First-principles data

compound; space group; case; theory; remark; defect formation energy [eV]
Cu4La3P4; Immm, no. 71; neutral C interstitial (C_i), supercell size: 33 atoms, reference: pure elements; r2SCAN+SOC; doubtful: it includes the strain energy of another functional's geometry; 2.25
MgCrP2O7; C2; neutral O vacancy (site 3 of 4), 33-atom cell, from the pure elements; HSE06; -; 4.48
InAu4Pd; C2/m, no. 12; neutral In-site vacancy (VIn), supercell size: 36 atoms, reference: pure elements; PET-OMAD-S (machine-learned potential); -; 1.40
SnPb6S7; Immm, no. 71; neutral Pb-site vacancy (VPb) (site 3 of 3), supercell size: 28 atoms, reference: pure elements; MACE-MPA-0 (machine-learned potential); -; 1.50
Sc4AuSeS2; P2/m; neutral Se vacancy, 32-atom cell, from the pure elements; r2SCAN; -; 4.03
Pt6RhRu; P4/mmm, no. 123; neutral antisite Pt on the Ru sublattice (PtRu), supercell size: 32 atoms, reference: pure elements; HSE06; doubtful: it includes the strain energy of another functional's geometry; -0.23
UOSe; P4/nmm, no. 129; neutral Li interstitial (Li_i), supercell size: 24 atoms, reference: pure elements; PBEsol; -; 0.10
Sc2Te3; P-1, no. 2; neutral Cu interstitial (Cu_i), 30-atom cell, Te-rich growth conditions; r2SCAN; -; 0.77
Pt7ScCa2P3; I-4m2, no. 119; neutral antisite Sc on the Pt sublattice (ScPt) (site 2 of 4), supercell size: 26 atoms, reference: pure elements; PET-OMat-S (machine-learned potential); -; 0.62
Al4Cu2Ni; I4/mmm, no. 139; neutral antisite Al on the Ni sublattice (AlNi), supercell size: 28 atoms, reference: pure elements; OFR2; doubtful: it includes the strain energy of another functional's geometry; 2.31
V8Ta3Ti; P3m1, no. 156; neutral vanadium-site vacancy (v_V) (site 2 of 4), supercell size: 36 atoms, reference: pure elements; r2SCAN; -; 2.27
ZnCa2NSb; P4/mmm, no. 123; neutral antisite Zn on the Ca sublattice (ZnCa), supercell size: 30 atoms, reference: pure elements; MACE-MPA-0 (machine-learned potential); -; 2.84
H2MnAsO5; C2/c, no. 15; neutral H-site vacancy (VH), supercell size: 36 atoms, reference: pure elements; r2SCAN; "not the ground state; doubtful: it includes the strain energy of another functional's geometry"; 1.71
In2CuPt9; P4/mmm, no. 123; neutral Pt-site vacancy (VPt) (site 4 of 4), supercell size: 24 atoms, reference: pure elements; PBEsol; -; 1.11
HfKO3; C2/m, no. 12; neutral K-site vacancy (VK), supercell size: 40 atoms, reference: pure elements; PBEsol; -; 3.09
Ta2WAl; P4/mmm; neutral Al vacancy, 32-atom cell, from the pure elements; LDA; doubtful: it includes the strain energy of another functional's geometry; 3.21